compound & symmetry & system & method & remark & surface energy per unit area [J/m2] \\
\hline
Co3NiSi4(11-20) surface & R3 & without spin polarization & DFT (r2SCAN) & - & 1.8 \\
La2(O2)3(10-14) surface & R-3c & - & DFT (r2SCAN) & - & 0.9 \\
Mn3Fe & Pmmm & (102) surface & DFT (r2SCAN) & - & 1.9 \\
LiPb3SiSe4Br3(12-30) surface & P6_3 & - & DFT (r2SCAN) & perhaps lowered by a distortion & 0.3 \\
VTc2Ga(311) surface & Fm-3m & - & r²SCAN+rVV10 & - & 2.8 \\
CrVO5 & P21/m & (101) surface & r²SCAN+U+rVV10 & - & 0.5 \\
Ag2ZnSnS4(103) surface & I-42m & - & DFT (r2SCAN) & - & 0.5 \\
Sc7Ga(AsO4)8(110) surface & P-4m2 & - & DFT (r2SCAN) & - & 0.9 \\
Ni3RhAs4Se4(010) surface & P1 & - & DFT (r2SCAN) & - & 0.6 \\
Co4AlGe3 & R3 & (21-31) surface & DFT (r2SCAN) & - & 1.6 \\
Cu6PdO8(100) surface & Immm & - & DFT (r2SCAN) & - & 1.1 \\
Rh3Ga4 & P4/mmm & (100) surface, another cut & r²SCAN+rVV10 & - & 1.5 \\
MgRhSn2 & P21/c & (100) surface & DFT (r2SCAN) & - & 0.6 \\
CoAl & P213 & (100) surface & DFT (r2SCAN) & - & 2.1 \\
Zr8N5(001) surface & P-4m2 & - & DFT (r2SCAN) & - & 1.7 \\
PaRu2In(210) surface & Fm-3m & - & r²SCAN+rVV10 & perhaps lowered by a distortion & 1.5 \\
Zr2Co2Ga3Al7(116) surface & I4mm & without spin polarization & DFT (r2SCAN) & - & 1.6 \\
Ni3PtGa3Al & R3 & (11-23) surface, no spin & DFT (r2SCAN) & - & 1.6 \\
Sr8Zn4Ta3SbO20F4(110) surface & P1 & - & r²SCAN+rVV10 & - & 1.2 \\
In8Ge6O20(BO4)(PO4) & P1 & (-212) surface & DFT (r2SCAN) & - & 1.0 \\
Rh2ZnIn(211) surface & Fm-3m & - & r²SCAN+rVV10 & - & 2.3 \\
Hg5Cd12SnSe6S12(101) surface & Cm & - & r²SCAN+rVV10 & - & 0.4 \\
RbMoReO7(130) surface & Cmc2_1 & - & r²SCAN+U+rVV10 & - & 0.4 \\
La5Sn3C(11-22) surface & P6_3/mcm & - & DFT (r2SCAN) & - & 0.8 \\
Ni6Si2B(20-21) surface & P-62m & without spin polarization & DFT (r2SCAN) & - & 2.2 \\
Sn2Nb2O7(110) surface & C2/c & - & r²SCAN+rVV10 & - & 0.8 \\
TiV2C3(10-1) surface & C2/m & - & DFT (r2SCAN) & - & 1.5 \\
KBa14GdSc16O40(201) surface & Pm & - & DFT (r2SCAN) & - & 0.8 \\
Na3O(OH) & Pnma & (010) slab & DFT (r2SCAN) & - & 0.4 \\
Cs4Pr6OsI13(001) surface & C2/m & - & r²SCAN+rVV10 & - & 0.2 \\
CaPd3Se4(210) surface & Pm-3n & - & DFT (r2SCAN) & - & 0.6 \\
cubic Laves phase HfCo2(210) surface & - & - & DFT (r2SCAN) & - & 2.6 \\